DFT results

Compound & Space group & Theory & Elastic constant (C44) [GPa] & Elastic constant (C55) [GPa] & Elastic constant (C66) [GPa] & Elastic constant (C15) [GPa] & Elastic constant (C25) [GPa] & Elastic constant (C35) [GPa] \\
\hline
Ca₄IrAu & C2/c & r2SCAN & 16.0 & 15.3 & 3.7 & 6.4 & 1.0 & 0.3 \\